Sc$_2$MgPd$_9$ in P4/mmm
functional: DFT (r2SCAN)
Bader partial charge averaged over Sc sites: 1.66 e
Bader partial charge averaged over Mg sites: 1.61 e
Bader partial charge averaged over Pd sites: -0.55 e

Ti2AuIn in Pmmn
functional: DFT (r2SCAN)
Bader partial charge averaged over Ti sites: 1.06 e
Bader partial charge averaged over Au sites: -1.67 e
Bader partial charge averaged over In sites: -0.46 e

Ag$_2$AlTi$_2$S$_6$ in C2/m
functional: DFT (r2SCAN)
Bader partial charge averaged over Ag sites: 0.47 e
Bader partial charge averaged over Al sites: 2.37 e
Bader partial charge averaged over Ti sites: 1.81 e
Bader partial charge averaged over S sites: -1.16 e

CsUP$_3$O$_{11}$ in P2$_1$/c
functional: DFT (r2SCAN)
Bader partial charge averaged over Cs sites: 0.93 e
Bader partial charge averaged over U sites: 3.18 e
Bader partial charge averaged over P sites: 3.88 e
Bader partial charge averaged over O sites: -1.43 e

Sc$_3$ZrAs$_4$ in Cmmm
functional: DFT (r2SCAN)
Bader partial charge averaged over Sc sites: 1.66 e
Bader partial charge averaged over Zr sites: 1.77 e
Bader partial charge averaged over As sites: -1.69 e

C$_{28}$H$_{34}$N$_4$O$_4$ in P-1
functional: r2SCAN+rVV10
Bader partial charge averaged over C sites: 0.24 e
Bader partial charge averaged over H sites: 0.02 e
Bader partial charge averaged over O sites: -1.14 e
Bader partial charge averaged over N sites: -0.73 e

LaTh$_3$As$_4$ in Cmmm
functional: r2SCAN+rVV10
Bader partial charge averaged over La sites: 1.56 e
Bader partial charge averaged over Th sites: 1.86 e
Bader partial charge averaged over As sites: -1.79 e

Cs$_3$SbSe$_4$ in Pnma
functional: r2SCAN+rVV10
Bader partial charge averaged over Cs sites: 0.80 e
Bader partial charge averaged over Sb sites: 1.19 e
Bader partial charge averaged over Se sites: -0.90 e

Ti4AlSnN2 in P-6m2
functional: DFT (r2SCAN)
Bader partial charge averaged over Ti sites: 1.39 e
Bader partial charge averaged over Al sites: -0.84 e
Bader partial charge averaged over Sn sites: -0.91 e
Bader partial charge averaged over N sites: -1.91 e

Ca$_2$MoO$_4$F in C2/m
functional: r2SCAN+U
Bader partial charge averaged over Ca sites: 1.61 e
Bader partial charge averaged over Mo sites: 2.58 e
Bader partial charge averaged over O sites: -1.24 e
Bader partial charge averaged over F sites: -0.84 e

Ti$_2$MoGa$_3$ in Cmmm
functional: DFT (r2SCAN)
Bader partial charge averaged over Ti sites: 1.17 e
Bader partial charge averaged over Mo sites: -0.33 e
Bader partial charge averaged over Ga sites: -0.67 e

PbTi$_3$O$_7$ in P2$_1$/m
functional: DFT (r2SCAN)
Bader partial charge averaged over Pb sites: 1.46 e
Bader partial charge averaged over Ti sites: 2.34 e
Bader partial charge averaged over O sites: -1.21 e

SrMgRhSn$_2$ in P4/nmm
functional: DFT (r2SCAN)
Bader partial charge averaged over Sr sites: 1.40 e
Bader partial charge averaged over Mg sites: 1.40 e
Bader partial charge averaged over Rh sites: -1.07 e
Bader partial charge averaged over Sn sites: -0.87 e

Co$_{13}$Ga$_9$ in C2/m
functional: DFT (r2SCAN)
Bader partial charge averaged over Co sites: -0.18 e
Bader partial charge averaged over Ga sites: 0.26 e

Sr$_2$MgPd$_2$Al in Ibam
functional: DFT (r2SCAN)
Bader partial charge averaged over Sr sites: 1.27 e
Bader partial charge averaged over Mg sites: 1.42 e
Bader partial charge averaged over Pd sites: -2.63 e
Bader partial charge averaged over Al sites: 1.30 e

InBrCl$_4$ in C2/c
functional: r2SCAN+rVV10
Bader partial charge averaged over In sites: 1.73 e
Bader partial charge averaged over Br sites: 0.19 e
Bader partial charge averaged over Cl sites: -0.48 e

Sr$_2$BN$_2$Cl in Pnma
functional: DFT (r2SCAN)
Bader partial charge averaged over Sr sites: 1.58 e
Bader partial charge averaged over B sites: 2.11 e
Bader partial charge averaged over N sites: -2.21 e
Bader partial charge averaged over Cl sites: -0.85 e

La$_4$Ti$_3$O$_{12}$ in P-1
functional: DFT (r2SCAN)
Bader partial charge averaged over La sites: 2.16 e
Bader partial charge averaged over Ti sites: 2.30 e
Bader partial charge averaged over O sites: -1.30 e

LaSF in P63/mmc
functional: DFT (r2SCAN)
Bader partial charge averaged over La sites: 2.12 e
Bader partial charge averaged over S sites: -1.31 e
Bader partial charge averaged over F sites: -0.81 e

Y$_2$V$_4$Zn$_3$N$_3$ in C2/c
functional: DFT (r2SCAN)
Bader partial charge averaged over Y sites: 1.69 e
Bader partial charge averaged over V sites: 1.12 e
Bader partial charge averaged over Zn sites: -0.83 e
Bader partial charge averaged over N sites: -1.79 e

Pt$_{14}$CuGa in Amm2
functional: DFT (r2SCAN)
Bader partial charge averaged over Pt sites: -0.10 e
Bader partial charge averaged over Cu sites: 0.42 e
Bader partial charge averaged over Ga sites: 0.96 e

Tl$_4$Nb$_2$O$_7$ in P-3m1
functional: r2SCAN+rVV10
Bader partial charge averaged over Tl sites: 0.74 e
Bader partial charge averaged over Nb sites: 2.66 e
Bader partial charge averaged over O sites: -1.18 e

Y$_4$SnSb$_3$ in Pm-3m
functional: r2SCAN+rVV10
Bader partial charge averaged over Y sites: 1.70 e
Bader partial charge averaged over Sn sites: -1.65 e
Bader partial charge averaged over Sb sites: -1.71 e

Y3Mg3AgZn2 in P-62m
functional: DFT (r2SCAN)
Bader partial charge averaged over Y sites: 1.50 e
Bader partial charge averaged over Mg sites: 1.23 e
Bader partial charge averaged over Ag sites: -3.10 e
Bader partial charge averaged over Zn sites: -2.54 e